compound; functional; Eb (lowest direct exciton) [eV]; E_opt (first bright exciton) [eV]; refractive index at 589 nm including excitonic effects; observed
bronze-phase TiO2; HSE06+BSE; 0.534; 4.032; 2.454; "TiO2 (phase not stated): refractive index = 2.7 (at 632 nm, 298 K); TiO2 (rutile, P42/mnm): exciton binding energy = 4 meV"